When P4/nmm LaOF(101) on Cmcm CaSO4(100) is calculated with r2SCAN+rVV10, the W_sep is 0.566 J m⁻², the shortest nearest-neighbour distance across the interface is 2.27 Å and the interface dipole Δ is -0.604 eV. We ran r2SCAN+rVV10 on P4/ncc Sr3SiO5(110) with a R-3c InBO3(10-11) overlayer and found that its W_sep is 1.19 J m⁻², its shortest nearest-neighbour distance across the interface is 2.07 Å and its interface dipole Δ is 2.19 eV. When P6_3/mmc LiO(11-20) with a P-43m Cu3VSe4(110) overlayer is calculated with r2SCAN+rVV10, the W_sep is 0.877 J m⁻², the shortest nearest-neighbour distance across the interface is 1.92 Å and the interface dipole Δ is 0.676 eV. When P63/mmc K3Sb(10-10) on I-42d CuInS2(101) is calculated with r2SCAN+rVV10, the W_sep is 0.893 J m⁻², the shortest nearest-neighbour distance across the interface is 2.82 Å and the interface dipole Δ is -2.94 eV. When P4/nmm LaCuOS(101) on F-43m BN(110) is calculated with r2SCAN+rVV10, the W_sep is 0.856 J m⁻², the shortest nearest-neighbour distance across the interface is 1.46 Å and the interface dipole Δ is -1.61 eV. When Ag(001) deposited on BaO-terminated BaZrO3(001) is calculated with r2SCAN+rVV10 (remark: this method failed a lab check: a work of adhesion's change between two substrates), the W_sep is 0.660 J m⁻², the work of adhesion (limited to the metal's work of cohesion) is 0.660 J m⁻² and the contact angle is 119 deg. We ran r2SCAN+rVV10 on Pa-3 PtAs2(100) with a P4/nmm BiOF(001) overlayer and found that its W_sep is 0.480 J m⁻², its shortest nearest-neighbour distance across the interface is 2.32 Å and its interface dipole Δ is -0.558 eV. When Pnnm NiSb2(010) on P6/mmm CoSn(20-21) is calculated with r2SCAN+rVV10, the W_sep is 1.56 J m⁻², the shortest nearest-neighbour distance across the interface is 2.41 Å and the work function of the film minus that of the substrate is -0.00146 eV. When P-6m2 MoC(10-10) on I-4 ZnGa2Te4(100) is calculated with r2SCAN+rVV10 (remark: this method failed a lab check: work of separation), the W_sep is 1.00 J m⁻². When Fd-3m ZnAl2S4(100) with a P4_2/nmc ZrO2(001) overlayer is calculated with r2SCAN+rVV10, the W_sep is 0.651 J m⁻², the shortest nearest-neighbour distance across the interface is 1.81 Å and the interface dipole Δ is -0.276 eV. When I4/mmm Na2HgO2(110) on I-42d CuInS2(110) is calculated with r2SCAN+rVV10, the W_sep is 0.680 J m⁻², the shortest nearest-neighbour distance across the interface is 2.12 Å and the interface dipole Δ is -1.96 eV. When Fd-3m Fe3O4(100) on I41/amd ThCl4(001) is calculated with r2SCAN+rVV10 (remark: this method failed a lab check: work of separation), the W_sep is 0.762 J m⁻².